Simulation summary

Calculations on Cu at the [1̄11] Σ13 (431) symmetric tilt grain boundary in bcc Mo (replacing Mo at the most open boundary site, coverage of one solute atom per 1.01 nm²) with DFT-r2SCAN (remark: this method missed its lab check) yield an E_seg relative to a substitutional site in bulk Mo (negative if bound) of -0.07 eV.